Task: estimate the r2SCAN with semicore states result for a Ga atom (bonded to 4 O at 1.77 to 1.94 Å) in amorphous InGaZnO4 quenched at 3 K/ps (pristine structure from quench run 7) (remark: such values missed their lab check; a learned potential made the glass).
Answer: ⁷¹Ga quadrupole coupling constant (C_Q) 29.2 MHz